First-principles data

intermetallic Sc3NiRh2 (space group P4/mmm, tetragonal) by DFT (r2SCAN) -> field gradient Vzz (Ni) 0.64 ×10²¹ V/m², field gradient's asymmetry (Ni) 0.00, quadrupole coupling size (Ni) 2.51 MHz, highest NQR line (Ni) 1.26 MHz, field gradient Vzz (Rh) 1.79 ×10²¹ V/m², field gradient's asymmetry (Rh) 0.00
intermetallic Pd9In2Sn (space group P4/mmm, tetragonal) by DFT (r2SCAN) -> states at the Fermi level 0.67 per eV per atom
cobalt ruthenium sulfide Co3RuS8 (space group R-3, rhombohedral) by DFT (r2SCAN) -> elastic constant (C11) 233 GPa, elastic constant (C12) 74.7 GPa, elastic constant (C13) 77.3 GPa, elastic constant (C33) 223 GPa, elastic constant (C44) 88.6 GPa, elastic constant (C14) 4.1 GPa
HfSb2 (space group Pnnm) by DFT (r2SCAN) -> interband ε2 (0.5 eV) 38, interband ε2 (0.75 eV) 41, interband ε2 (1 eV) 38, interband ε2 (1.25 eV) 34, interband ε2 (1.5 eV) 28, interband ε2 (2 eV) 24